Calculated properties

At the GFN1-xTB (tight binding) level, C3Si (P-4m2) shows an average volume per atom of 8.2 Å^3/atom.
According to DFT (PBE), ordered Sn0.5Si0.5O2 (Pmn21) (-1% biaxial strain parallel to (001)) has a calculated band gap E_g of 1.87 eV.
According to MACE-MPA-0 (machine-learned potential), ScZnInO4 (R3m) has a bulk elastic modulus of 135 GPa.
At the DFT (r2SCAN) level, PbMgSeTe (R3m) shows a min. optical phonon freq. at Γ (imag. as negative) of 57.25 cm⁻¹.